Calculated properties

Calculations on CaCuP (space group P6$_{3}$/mmc) (+3% axial strain in the [0001] direction) with r²SCAN yield an electronic density of states near the Fermi level (within about 0.2 eV) of 0.142 states/eV per atom, an energy relative to the unstrained structure of 4.943 meV per atom and an axial stress under uniaxial loading (tensile positive) of 2.852 GPa.
With PBEsol, we obtain for TlSbPBr (space group R3m) (-0.8% isotropic strain within the (0001) plane) an electronic density of states near the Fermi level (within about 0.2 eV) of 0.139 states/eV per atom, an energy relative to the unstrained structure of 0.537 meV per atom and an average in-plane normal stress (+ tensile, − compressive) of -0.358 GPa.